## gas-phase dissociation AlMe3(PH3)⁻ → AlMe2(PH3) + CH3⁻
ωB97M-V//ωB97X-D3(BJ) results
remark: not checked against measurements; the ion is at best metastable; a dipole-bound anion wouldn't show in this basis
fragmentation energy at 0 K: 3.38 eV

## amorphous oxide of Ga and Zn in the atomic ratio 1:1, O atom (bonded to 3 Ga; 2.33 Å from the defect) at interstitial H (charge +1; as a hydroxyl; nearest metals Ga at 2.4 Å, Ga at 2.4 Å, Ga at 2.9 Å, Ga at 3.1 Å and Ga at 3.7 Å)
LAK on r2SCAN geometries results
remark: such values missed their lab check; a learned potential made the glass
NQCC C_Q for ¹⁷O: 4.61 MHz

## aqueous Ge–H oxidation reaction between CH3C(O)OOH and the Ge(GeH3)2F-H cluster model of Ge, with 3 extra water molecules treated explicitly, 1 mol L⁻¹ etchant, oxidation via a multistep mechanism
LC-ωPBE-D3(BJ)/SMD//B3LYP-D4 results
remark: this method missed its lab check; B3LYP-D4 and ωB97M-V disagree, so the saddle may be misplaced; ωB97M-V's barriers for Ge and SiGe are far above those from measured etch rates
Gibbs free energy of activation ΔG‡ at 25 °C for the greatest climb from the reactants or any previously reached minimum: 147.1 kJ/mol
per-bond log10 TST rate (rate in s⁻¹) for 1 M etchant at T = 25 °C: -13.0

## amorphous HfO2 surface bearing 6.7 OH groups per nm², reaction HfCl4 → HfCl3* + Cl* at a full inhibitor layer of acetic acid (bound by AcOH + OH* → C2H3O2* + H2O; 6.7 per nm²), A = 1.19 nm² per cell
ωB97M-V//r2SCAN+rVV10 results
remark: not checked against measurements; from a constrained structure, not a true saddle; one patch of a glass that a learned potential made; other bonds change too
transition-state energy relative to the separated reactants: 2.28 eV
surface reaction barrier starting from the adsorbed state: 3.95 eV
ETS(inhibited) − ETS(uninhibited), each at its best site: 4.83 eV

## bare (111)-oriented copper surface, Ge atom (bonded to 3 Cu of the surface) of reacted GeH2 (split into Ge (on Cu) and 2 × H (on Cu)), surface concentration Γ = 1.14 nm⁻²
r2SCAN+rVV10 results
remark: other products may be lower
shortest Ge–Cu bond length to the surface: 2.36 Å
d_max(Ge–Cu_surf): 2.37 Å
Δz above the uppermost heavy atom of the adsorbate-free surface: 1.8 Å

## fluorinated monoclinic ZrO2(-111), with 18.0 F per nm², surface Zr atom (bonded to 5 F and 4 O; 2.1 Å below the surface's top heavy atom; one of 3 alike)
PBEsol ΔSCF on r2SCAN+rVV10 geometries results
remark: its lab check passed, but had no case like this; the surface is metastable, as it has a lower form; its calibration, in a metal, may not carry over; less sure for a transition metal in a compound
Zr 3d5/2 core-electron binding energy (CEBE) relative to vacuum after calibration to a single measured line: 189.78 eV

## Al_Ti at the (113) twin boundary in C54 TiSi2, occupying the Ti site 1.2 Å away from the GB plane, solute areal density 1/(0.72 nm²), shortest axis a, longest axis c
r2SCAN results
remark: not checked against measurements
bulk-to-segregation-site energy difference for the solute, substitutional in bulk TiSi2 as reference (negative = exothermic segregation): -1.39 eV

## amorphous InGaZnO4 of low density (5.24 g/cm³), O atom (bonded to 1 In, 1 Ga and 1 Zn at 1.82 to 2.17 Å), defect-free, quenched sample 1
HSE06 on r2SCAN geometries results
remark: such values missed their lab check; a learned potential made the glass
NQCC C_Q for ¹⁷O: 5.03 MHz

## system of two uncharged B atoms in free space, lowest-lying state found, measured from the free-atom dissociation limit
scalar-relativistic LDA results
remark: not checked against measurements
energy relative to the separated atoms at R = 1.2 Å: -1.155 eV
energy relative to the separated atoms at R = 1.3 Å: -2.840 eV

## AlSb (F-43m, #216), glide on (111) with slip vector 1/6[11-2], glide-set plane, p-type with a carrier density of 10×10²⁰ cm^-3
PBEsol on r2SCAN geometries results
remark: not checked against measurements
unstable stacking fault energy γ_usf with relaxation only normal to the slip plane: 824 mJ/m²
GSFE at full slip (normal relaxation only): 17.0 mJ/m²

## diamond cubic Si, complex formed by a lattice vacancy and O at an interstitial site, charge +1, spin 1/2, about C2v symmetry, nucleus: O with 2 Si at 1.71 Å, part of the defect, 3.23 Å from the atom with the most spin
HSE06 results
¹⁷O hyperfine coupling (Axx + Ayy + Azz)/3: -72.9 MHz
uniaxial hyperfine constant b of the oxygen-17 nucleus (A∥ = a + 2b): -1.79 MHz
¹⁷O quadrupole coupling constant: -6.71 MHz
quadrupole asymmetry parameter: 0.25
site spin magnetisation (Voronoi-cell integration): 0.065 electrons
PAW-sphere s spin population of the atom: 0.008 electrons

## α-cristobalite SiO2(101) with an Cl coverage of 4.9 nm⁻², etch step (*O)3SiCl + H2O(g) → (*O)3Si(OH) + HCl(g) (H2O replacing Cl), surface area of 1.63 nm² per cell
rev-vdW-DF2//r2SCAN+rVV10 results
remark: not checked against measurements
E_ads before reaction (negative = bound): -0.20 eV
ΔE (separated reactants → separated products): -0.17 eV
energy of reaction from the isolated reactants to the adsorbed products, without desorption: -0.40 eV
energy to desorb the gaseous product: 0.23 eV